Calculated properties

Q: What does r2SCAN meta-GGA give for the (10-14) surface of SrZnCr2O8 [R-3] (ending in O over O, O, O and SrZnCr2, from the bulk band edges)?
A: The electron affinity χ is 5.3 eV.

Task: estimate the r2SCAN meta-GGA result for a (0001)-oriented surface of CaZn$_{2}$P$_{2}$ [No. 164] (Zn-terminated, with P beneath, from the bulk band edges).
Answer: electron affinity χ 3.4 eV

Q: What does HSE06 hybrid DFT give for a (110)-oriented surface of PdP$_{2}$ [No. 15] (P-terminated, with P and Pd beneath, from the bulk band edges)?
A: The electron affinity χ is 4.6 eV.

Q: What does HSE06 hybrid DFT give for a (001)-oriented surface of AgCuIn$_{2}$S$_{4}$ [No. 121] (terminated by a half layer of AgCu, with 2 S beneath, from the bulk band edges)?
A: The electron affinity χ is 4.5 eV.

Task: estimate the r2SCAN meta-GGA result for a (011)-oriented surface of Ba$_{3}$AlO$_{4}$F [No. 62] (F-terminated, with Ba beneath, from the bulk band edges).
Answer: electron affinity χ -1.1 eV

Task: estimate the r2SCAN+rVV10 result for the (001) surface of beta-ReCl4 [P2/c] (ending in Cl over Cl and Cl, from the bulk band edges).
Answer: electron affinity χ 5.5 eV

Task: estimate the HSE06 hybrid DFT result for a (001)-oriented surface of LaSb$_{3}$O$_{9}$ [No. 63] (terminated by a half layer of LaO, with O beneath, from the bulk band edges).
Answer: electron affinity χ 2.7 eV

Q: What does HSE06 hybrid DFT give for a (10$\bar{1}$0)-oriented surface of La$_{3}$WO$_{6}$(BO$_{3}$) [No. 173] (terminated by 2 O, with O beneath, from the bulk band edges)?
A: The electron affinity χ is 3.1 eV.

Task: estimate the r2SCAN meta-GGA result for the (110) surface of La3YO6 [Ia-3] (ending in LaO3 over 2 La, from the bulk band edges).
Answer: electron affinity χ 0.6 eV

Q: What does HSE06 hybrid DFT give for a (010)-oriented surface of CeNbO$_{4}$ [No. 15] (terminated by 2 O, with Ce beneath, from the bulk band edges)?
A: The electron affinity χ is 2.8 eV.

Q: What does HSE06 hybrid DFT give for a (100)-oriented surface of Sr$_{3}$P$_{4}$ [No. 43] (P-terminated, with P and 3 Sr beneath, from the bulk band edges)?
A: The electron affinity χ is 2.4 eV.

Task: estimate the HSE06 hybrid DFT result for a (001)-oriented surface of Ba$_{3}$Al$_{2}$S$_{6}$ [No. 15] (Ba-terminated, with S beneath, from the bulk band edges).
Answer: electron affinity χ 1.6 eV